DFT results

Mo2C in #60, sulfur in an interstitial position (S_i), another low site, S takes a site of C and pushes that atom out, S next to 6 Mo, host C displaced off the lattice sites, 0.06 Å from the nearest ideal C site
functional: DFT-r2SCAN
energy quantum of the softest of the three localised sulfur vibrations with the host held fixed: 45 meV
S vibrational energy ħω (middle of three modes, frozen host lattice): 54 meV
ħω_max of the three S modes (fixed host): 55 meV